DFT results

## low-cristobalite SiO2(101) carrying 4.9 single (Q³) SiOH groups per 100 Å², reaction O-H* + Ti(NEtMe)4 → O-Ti(NEtMe)3* + HNEtMe (first ligand exchange), 1.63 nm² supercell
r²SCAN+rVV10 results
ZPE contribution to the adsorption energy of the intact reactant: -0.01 eV
zero-point contribution to the reaction energy, with reactants and products each at infinite separation: 0.03 eV